Simulation summary

ZrSi3Ge4 (R3m, rhombohedral) by optB88-vdW (remark: doubtful: the gap is so narrow that the bands may be crossed or inverted) => calculated band gap 0.1 eV
InAlGe2 (indium aluminum germanide) (P4/mmm, tetragonal), on the lattice of InAlSn2 by rev-vdW-DF2 => calculated band gap 0.0 eV
W3ZrSe7Te (P3m1, trigonal) by HSE06+D3(BJ) => calculated band gap 0.0 eV
CaDyIr2Al intermetallic (C2, monoclinic) by DFT-HSE06 => calculated band gap 0.0 eV